DFT results

compound; space group; system; theory; remark; result
VGaO3; P63/mmc; -; DFT-PBEsol; -; "near-Fermi-level density of states (DOS, window half-width ≈ 0.2 eV) 0.927 states/eV per atom; spin polarization near EF 99.98 %; max. atomic spin moment ms 1.678 μB"
Ba₂MgAu; R3m; (11-20) slab, 9.5 Å thick; SCAN+rVV10; -; near-Fermi-level density of states (DOS, window half-width ≈ 0.2 eV) 0.861 states/eV per atom
RbBiF₆; R-3; (11-20) slab, 11.7 Å thick; DFT-HSE06; -; computed minimum direct band gap 5.370 eV
Y₆PdBi₂; P-62m; (10-10) slab, 21.7 Å thick; DFT-HSE06; -; work function φ 2.9 eV
Ca₅ZnIn₄; P4/mmm; (110) slab, 10.7 Å thick; DFT-r2SCAN; doubtful: the cells may differ in a second way, such as a distortion that only some of them made, so their differences needn't come from the stated change; near-Fermi-level density of states (DOS, window half-width ≈ 0.2 eV) 0.514 states/eV per atom
TaIr2Ga; I4/mmm; (100) surface, 4.0 Å film; rMS-RPBEl; -; work function φ 4.7 eV
InSiTe₃; P-31m; two-dimensional crystal, number of layers: 3; r2SCAN+D4; -; ionisation energy 5.4 eV
La3SnO3; P-1; S substituting for O (site 3 of 3), 1 in 12; DFT-r2SCAN; doubtful; near-Fermi-level density of states (DOS, window half-width ≈ 0.4 eV) 0.213 states/eV per atom
Nb₈AsP₇; Amm2; neutral niobium-site vacancy (V_{Nb}) (site 4 of 6), 32-atom supercell, referenced to the pure elements; DFT-r2SCAN; -; defect formation energy 4.5 eV
PdSnSe₃; -; substitutional bismuth impurity at the selenium site (Bi_{Se}) (next to 3 Pd) in a sheet, substituted fraction x = 1/12; r2SCAN+D3(BJ); doubtful: the average over energy may be far from the value at the Fermi level itself, and can even change the other way; near-Fermi-level density of states (DOS, window half-width ≈ 0.4 eV) 0.312 states/eV per atom
Rb₂AgVSe₄; Fddd; (100) slab, 7.4 Å thick; r2SCAN+rVV10; -; max. atomic spin moment ms 2.136 μB
Bi₄As₂Se₃; P-3m1; substitutional tin impurity at the arsenic site (Sn_{As}), substituted fraction x = 1/8; vdW-DF3-opt2; -; energy of substitution 1.0 eV